HSE06+D3(BJ) gives W2VS4Te2 [P3m1] a largest spin moment on one atom of 0.934 μB.

r2SCAN meta-GGA gives the zirconium vanadium oxide ZrV2O6 [Cm] (↑↑↓ spin order) a largest spin moment on one atom of 1.022 μB and an energy relative to the parallel start of 26.35 meV per V atom.

HSE06 hybrid DFT predicts that the uranium iron sulfide UFeS3 [Cmcm] (uniaxial strain ∥ [001]: +2.4%) (remark: doubtful: it relaxed to a cell whose proportions differ from the given one's by over 8%) has a largest spin moment on one atom of 3.541 μB, an energy relative to the unstrained cell of 4.346 meV/atom and a uniaxial stress, positive in tension of 2.710 GPa.

DD-PBE0 gives the potassium cadmium chromium bromide KCdCrBr6 [P312] (ε_biax = +1% in the (0001) plane, all other strains zero) a largest spin moment on one atom of 3.055 μB.

DFT-LDA gives SrCo2O3 [Cmmm] (remark: doubtful) a largest spin moment on one atom of 1.399 μB.

BEEF-vdW gives intermetallic Ti7In4 [R-3m] (under uniaxial strain of +1% in the [0001] direction, other dimensions fixed) (remark: doubtful) a largest spin moment on one atom of 0.627 μB.

optB88-vdW+U gives C12H24MnN6O2S4 [P21/c] (pressurized to 2 GPa) a largest spin moment on one atom of 4.569 μB.

GGA-PBEsol predicts that CdMnTe2 [Cm] (+2% biaxial strain in the (001) plane) has a largest spin moment on one atom of 4.148 μB, an energy relative to the unstrained cell of 5.089 meV/atom and a mean in-plane stress, positive in tension of 1.307 GPa.

PBEsol+U predicts that Ag2FeCuP2O8 [P-4] (uniaxial strain ∥ [001]: +3%) has a largest spin moment on one atom of 3.748 μB.

HSE06 hybrid DFT predicts that MnTiVSe4 [Cm] (spins up-down-up-down) has a largest spin moment on one atom of 4.237 μB.

r2SCAN meta-GGA gives weberite-type Gd3NbO7 [C2221] (shear strain of +3% between the [010] and [100] directions) a largest spin moment on one atom of 6.750 μB.

SOGGA gives O [P42/mnm] (pressurized to 2 GPa) a largest spin moment on one atom of 0.805 μB and a median energy of the optical transitions of 14.11 eV.

MS1 predicts that GdCN2F [Cmcm] (at the lattice parameters of LaCN2F) has a largest spin moment on one atom of 6.828 μB.

DSH gives the barium manganese tungsten oxide BaMnWO6 [P312] a largest spin moment on one atom of 3.310 μB.

HSE06 hybrid DFT gives the yttrium nickel oxide Y2NiO4 [I4/mmm] a largest spin moment on one atom of 1.630 μB.

GAM gives AgNi2IO6 [R3] (under biaxial strain of +1% in the (0001) plane) (remark: not the ground state) a largest spin moment on one atom of 1.550 μB.